Simulation summary

Compound & Case & Theory & Remark & Result \\
\hline
bare Ru(0001) & reaction Ru(dmpd)2 → C14H21Ru* + H* (by C-H scission; Ru(dmpd)2 = bis(2,4-dimethylpentadienyl)ruthenium) at a full inhibitor layer of acetylacetone (enol) (bound by Hacac → C5H7O2* + ½ H2; 2.5 per nm²), less one molecule per cell,, 1.57 nm² cell & r²SCAN+rVV10 & - & atoms-in-molecules (AIM) charge of the reacting Ru atom at the transition state 0.10 e; atoms-in-molecules (AIM) charge of the reacting C atom at the transition state -0.32 e; atoms-in-molecules (AIM) charge of the reacting H atom at the transition state -0.04 e \\
bare Cu(111) & reaction RuO4 → RuO3* + O* at a full inhibitor layer of methanethiol (bound by MeSH → CH3S* + ½ H2; 6.1 per nm²), less one molecule per cell,, 1.48 nm² cell & r²SCAN+rVV10 & an unconfirmed saddle; the inhibitors move aside, over an unknown barrier & atoms-in-molecules (AIM) charge of the reacting Ru atom at the transition state 1.58 e; atoms-in-molecules (AIM) charge of the reacting O atom at the transition state -1.07 e \\